silicon, (Au<sub>Si</sub>–Sb<sub>Si</sub>) defect complex, charge +1, spin 1/2, about Cs symmetry, nucleus: Si with 4 Si at 2.35 to 2.36 Å, 3.77 Å from the atom with the most spin, mean of 2 alike by r2SCAN on HSE06 geometries (remark: the ground state is unsure; the isotropic part lacks core polarization) => isotropic ²⁹Si hyperfine coupling a -21.3 MHz, axial ²⁹Si hyperfine coupling b (A∥ = a + 2b) -4.55 MHz
4H-silicon carbide (P6<sub>3</sub>mc), Pt<sub>i</sub> defect, 4H polytype, charge -1, spin 1/2, about C1 symmetry, nucleus: Si with 4 C at 1.84 to 1.89 Å, 2.98 Å from the atom with the most spin by DD-PBE0 on HSE06 geometries (remark: rough, as it's sensitive to the k-mesh; the isotropic part lacks core polarization) => isotropic ²⁹Si hyperfine coupling a -21.4 MHz, axial ²⁹Si hyperfine coupling b (A∥ = a + 2b) -1.58 MHz